Calculated properties

γ-S (P2/c, monoclinic)
functional: r2SCAN+rVV10 shifted to the HSE06 gap
optical absorption edge at 1 μm⁻¹ (direct transitions only): 3.49 eV
theoretical onset energy in excess of the band gap Eg: 0.38 eV
optical absorption edge at 10 μm⁻¹ (direct transitions only): 3.83 eV
linear absorption coefficient (direct transitions, 589 nm): 0.00 per μm
limiting efficiency of a 0.5-micrometre-thick solar cell based on the direct absorption spectrum: 1.5 %

CaScAl4 (F-43m)
functional: r2SCAN meta-GGA
remark: metallic, and in good metals electrons carry most of the heat
bulk modulus divided by modulus of rigidity: 1.35
compressional wave velocity: 7.43 km s⁻¹
shear sound velocity: 4.53 km s⁻¹
average speed of sound: 5.01 km s⁻¹
T_Debye: 554 K
minimum lattice thermal conductivity: 1.3 W/m-K

AgHg2BS4 (Pmn2_1, orthorhombic)
functional: r2SCAN meta-GGA
r2SCAN gap without SOC: 0.99 eV

KTaSiS5 (P-1, triclinic)
functional: HSE06 hybrid DFT
theoretical min. direct gap: 1.62 eV
theoretical energy gap including spin-orbit interaction: 1.61 eV
theoretical SOC-corrected minimum direct gap: 1.61 eV

Cd2Si2As3P (C2)
functional: r2SCAN meta-GGA
mean Bader atomic volume of cadmium: 22.0 Å³
mean Bader atomic volume of silicon: 12.4 Å³
mean Bader atomic volume of arsenic: 29.5 Å³
mean Bader atomic volume of phosphorus: 28.4 Å³

buckhornite (Pb2BiAuTe2S3)
functional: r2SCAN+rVV10
bulk elastic modulus: 48 GPa

La-Ru-Au compound La3RuAu2 (Cmmm, orthorhombic)
functional: r2SCAN meta-GGA
shear modulus of elasticity: 10.8 GPa
modulus of elasticity: 31.0 GPa
ν: 0.43
density: 9.94 g cm⁻³
bulk modulus (K): 73.2 GPa
universal anisotropy factor AU: 3.0

Ti-Pd-Pt compound Ti3PdPt2 (Cmmm, orthorhombic)
functional: r2SCAN meta-GGA
net spin moment: 0.00 μ_B/atom

Nb-Mo-Zn compound Nb5Mo4Zn (P4/mmm, tetragonal)
functional: r2SCAN meta-GGA
Bader partial charge averaged over Nb sites: 0.61 e
Bader partial charge averaged over Mo sites: -0.59 e
Bader partial charge averaged over Zn sites: -0.69 e

CaNi3CuB (P6/mmm)
functional: r2SCAN meta-GGA
C11: 225 GPa
C12: 90.0 GPa
C13: 85.2 GPa
C33: 273 GPa
C44: 61.3 GPa

orthorhombic SnF2
functional: HSE06 hybrid DFT
theoretical band gap Eg: 4.21 eV

Sr-Ca-La-Ni compound SrCaLa2Ni (P4/mmm, tetragonal)
functional: r2SCAN meta-GGA
number of electrons in occupied 5d states per La atom: 2.5
barycentre of the filled part of the La 5d band referenced to the Fermi energy: -1.33 eV
number of electrons in occupied 4f states per La atom: 0.1
barycentre of the filled part of the La 4f band referenced to the Fermi energy: -1.43 eV
number of electrons in occupied 3d states per Ni atom: 8.9
barycentre of the filled part of the Ni 3d band referenced to the Fermi energy: -2.34 eV

calcium magnesium germanide CaMgGe (Pnma, orthorhombic)
functional: r2SCAN meta-GGA
electron effective mass for density of states calculations: 1.3 m_0
effective conduction band density of states (300 K): 3.6e+19 cm⁻³
CB1–CB2 separation: 0.00 eV
effective hole mass: 0.31 m_0
mdh*: 0.40 m_0
valence band effective density of states Nv at 300 K: 6.3e+18 cm⁻³

nickel iridium palladium silicide Ni2IrPdSi2 (P4mm, tetragonal)
functional: r2SCAN meta-GGA
volume-normalised absorption cross-section of a small spherical particle in water over 400–700 nm: 13 μm²/μm³
volume-normalised absorption cross-section of a small spherical particle in water over 700–1350 nm: 3.9 μm²/μm³

cerium gold bromide CeAu2Br6 (C2/c, monoclinic)
functional: r2SCAN+rVV10
cell volume per atom: 31.6 Å^3/atom

Ni-Ga compound Ni2Ga (P6_3/mmc, hexagonal)
functional: r2SCAN meta-GGA
Vzz at the Ga nucleus: 5.56 ×10²¹ V/m²
asymmetry parameter η of the Ga EFG tensor: 0.00
abs(CQ) for Ga: 23.0 MHz
highest-frequency Ga NQR line: 11.5 MHz

calcium zirconium titanium oxide CaZrTi2O7 (C2, monoclinic)
functional: HSE06 hybrid DFT
theoretical band gap Eg: 5.43 eV

ZnAlON (Pca2_1, orthorhombic)
functional: r2SCAN meta-GGA
formation energy per atom: -1.63 eV/atom

YCmCl6 (C2, monoclinic)
functional: r2SCAN+rVV10 shifted to the HSE06 gap
static refractive index n(0): 1.74
high-frequency dielectric constant ε∞: 3.01
index of refraction at 589 nm: 1.76
double refraction at long wavelengths: 0.037
birefringence Δn at 589 nm: 0.040
Abbe coefficient: 40

LiPd2Sn (Fm-3m)
functional: r2SCAN meta-GGA
number of electrons in occupied 4d states per Pd atom: 9.4
barycentre of the filled part of the Pd 4d band referenced to the Fermi energy: -3.23 eV
number of electrons in occupied 5s states per Sn atom: 1.4
barycentre of the filled part of the Sn 5s band referenced to the Fermi energy: -8.22 eV
number of electrons in occupied 5p states per Sn atom: 2.9
barycentre of the filled part of the Sn 5p band referenced to the Fermi energy: -3.56 eV

yttrium tantalum oxide YTaO4 (P2_1/c, monoclinic)
functional: r2SCAN meta-GGA
mean Bader atomic volume of yttrium: 12.6 Å³
mean Bader atomic volume of tantalum: 9.1 Å³
mean Bader atomic volume of oxygen: 14.2 Å³

BaFe(SeO4)2 (P-1, triclinic)
functional: HSE06 hybrid DFT
theoretical band gap Eg: 2.75 eV

Rb2AsOF5 (I4mm, tetragonal)
functional: r2SCAN meta-GGA
electron effective mass in the ab plane: 0.85 m_0
effective electron mass in the c direction: 0.80 m_0

Li4SrN2 (I41/amd)
functional: r2SCAN meta-GGA
r2SCAN gap without SOC: 1.33 eV